DFT results

With PBEsol, we obtain for ordered TaSb₁.₅As₀.₅ in P1, #1 an E_mix (ref. TaAs₂ and TaSb₂, both C2/m) of 9.276 meV per atom.